Cs2Sr(TeO3)2 [R-3m, no. 166] by DFT-HSE06 -> calculated least direct gap 4.96 eV, calculated band gap with spin-orbit coupling 4.83 eV, calculated least direct gap with spin-orbit coupling 4.96 eV
HfRhCu2 [I4/mmm] by DFT-r2SCAN -> bulk modulus 180 GPa
Sc2Mg2Hf [I4/mmm, no. 139] by DFT-r2SCAN -> interband ε2 (0.5 eV) 65, interband ε2 (0.75 eV) 42, interband ε2 (1 eV) 42, interband ε2 (1.25 eV) 35, interband ε2 (1.5 eV) 33, interband ε2 (2 eV) 21
C15H16INO3 [P21, no. 4] by r2SCAN+rVV10 shifted to the HSE06 gap -> refractive index at 589 nm (at 11° from a) 1.68, refractive index at 589 nm (along b) 1.78, refractive index at 589 nm (at 20° from c) 1.79
Y2Ni6Ga [C2/m, no. 12] by DFT-r2SCAN -> electrons per atom (filled shells, Ga 4p) 2.5, band centre from the Fermi level (filled shells, Ga 4p) -3.28 eV
Cu5GaGe [Cmcm, no. 63] by DFT-r2SCAN -> reflectance (450 nm) 54 %, reflectance (550 nm) 56 %, reflectance (633 nm) 64 %, reflectance (650 nm) 65 %
Y3Ni8Ir [R-3m, no. 166] by DFT-r2SCAN -> calculated band gap with spin-orbit coupling 0.00 eV
Sr2Pt2Ge [C2/c, no. 15] by DFT-r2SCAN -> resistivity times mean free path along worst axis 48.9 ×10⁻¹⁶ Ω m²